DFT results

According to rVV10, tetragonal vanadium selenide (V3Se2) (I4/mmm) has an enthalpy of formation of -0.46 eV atom⁻¹. At the DFT (r2SCAN) level, MgScPtZn (F-43m) shows an enthalpy of formation of -0.77 eV atom⁻¹. According to DFT (r2SCAN), orthorhombic Cd2BeSeTe2 (Imm2) has an enthalpy of formation of -0.54 eV atom⁻¹. At the DFT (PBEsol) level, Rb5NaS2Te (P4/mmm) shows an enthalpy of formation of -0.94 eV atom⁻¹. At the DFT (r2SCAN) level, tetragonal ordered In0.25Ga0.75As (P-4m2) shows an enthalpy of formation of -0.42 eV atom⁻¹. At the hybrid DFT (HSE06) level, tetragonal potassium rubidium copper oxide (KRb2CuO2) (I4/mmm) (remark: doubtful: it includes the strain energy of another functional's geometry) shows an enthalpy of formation of -0.96 eV atom⁻¹. According to MACE-MPA-0 (machine-learned potential), hexagonal intermetallic MgZn5 (P-6m2) has an enthalpy of formation of 0.02 eV atom⁻¹. At the r2SCAN+SOC level, RhPt3B4 (C222) (remark: doubtful: it includes the strain energy of another functional's geometry) shows an enthalpy of formation of -0.16 eV atom⁻¹. At the r2SCAN+rVV10 level, tetragonal barium titanium nitride (BaTiN2) (P4/nmm) shows an enthalpy of formation of -1.60 eV atom⁻¹. According to DFT (r2SCAN), trigonal lithium strontium selenide (Li2SrSe2) (P-3m1) has an enthalpy of formation of -1.81 eV atom⁻¹. According to SOGGA, In2BP3 (I-4m2) has an enthalpy of formation of 0.09 eV atom⁻¹. According to r2SCAN+rVV10, tetragonal potassium aluminum selenide (KAlSe2) (I-42d) has an enthalpy of formation of -1.29 eV atom⁻¹. According to PET-MAD-S 1.6 (machine-learned potential), GaAlPBi (Pmm2) has an enthalpy of formation of -0.20 eV atom⁻¹. According to DFT (r2SCAN), trigonal strontium calcium magnesium antimonide (SrCa2Mg6Sb6) (P-31m) has an enthalpy of formation of -0.89 eV atom⁻¹. According to RPA@r2SCAN, rhombohedral titanium platinum nitride (Ti2PtN) (R-3m) has an enthalpy of formation of -1.27 eV atom⁻¹. According to MACE-MPA-0 (machine-learned potential), Cd2InPN4 (Pmn21) has an enthalpy of formation of -0.08 eV atom⁻¹.